Within HSE06 hybrid DFT, Sn2Hf5Te3Se9 (#6) is found to have a computed minimum direct band gap of 0.98 eV.
Lu4B2O9 (#1) was studied in HSE06 hybrid DFT, where its computed minimum direct band gap equals 6.20 eV, its ρ equals 7.92 g cm⁻³ and its formation energy with respect to competing phases equals 54 meV/atom.
Within HSE06 hybrid DFT, AlCa2AsS2 (#160) is found to have a computed minimum direct band gap of 2.66 eV.
CsCdBSe3 (Aem2) was studied in HSE06 hybrid DFT, where its computed minimum direct band gap equals 2.69 eV.
CaCN2 (#166) was studied in HSE06 hybrid DFT, where its computed minimum direct band gap equals 5.59 eV, its ρ equals 2.28 g cm⁻³ and its formation energy with respect to competing phases equals -430 meV/atom. In the lab, CaCN2 (R-3m) shows a density of 2.29 g/cm³ (trigonal, 293 K).
LaLiOS (#129) was studied in r2SCANh, where its computed minimum direct band gap equals 4.28 eV and its ρ equals 4.58 g cm⁻³.
Within r2SCAN+rVV10, sodium copper beryllium phosphide (Na2CuBe3P3) (#187) is found to have a computed minimum direct band gap of 1.12 eV.
matlockite-type PbBrF was studied in HSE06 hybrid DFT, where its computed minimum direct band gap equals 3.56 eV.